Calculated properties

Task: estimate the r²SCAN result for La3Tl2 (P42/mnm) (remark: the magnetic order is undecided).
Answer: net magnetic moment μ 0.4 μ_B/atom

Task: estimate the r²SCAN result for HoPd3S4 (Pm-3n) (remark: 4f moments left out).
Answer: net magnetic moment μ 0.0 μ_B/atom

Q: What does r²SCAN+rVV10 give for Ta2PtSe6 (Cc)?
A: The net magnetic moment μ is 0.0 μ_B/atom.

Task: estimate the r²SCAN result for Fe7Pd3 (P4/nmm) (remark: the magnetic order is undecided).
Answer: net magnetic moment μ 0.0 μ_B/atom

Task: estimate the r²SCAN result for VCr2C2H (P-3m1).
Answer: net magnetic moment μ 0.0 μ_B/atom

Task: estimate the HSE result for MnGa2AlO6 (P-1).
Answer: net magnetic moment μ 0.0 μ_B/atom

Task: estimate the r²SCAN+rVV10 result for BaPtBi (F-43m) (remark: the magnetic order is undecided).
Answer: net magnetic moment μ 0.2 μ_B/atom

Task: estimate the r²SCAN+U+rVV10 result for Cu2B2O5 (P-1).
Answer: net magnetic moment μ 0.0 μ_B/atom

Task: estimate the r²SCAN result for MnFe6Al (Cmmm).
Answer: net magnetic moment μ 1.3 μ_B/atom

Q: What does r²SCANh give for CaUZr22O24N16 (P1)?
A: The net magnetic moment μ is 0.0 μ_B/atom.

Task: estimate the r²SCAN result for Ir2SnB (P-62m).
Answer: net magnetic moment μ 0.0 μ_B/atom

Q: What does r²SCAN+rVV10 give for ordered Hg0.45Cd0.45Zn0.1Te0.2S0.8 (P-4)?
A: The net magnetic moment μ is 0.0 μ_B/atom.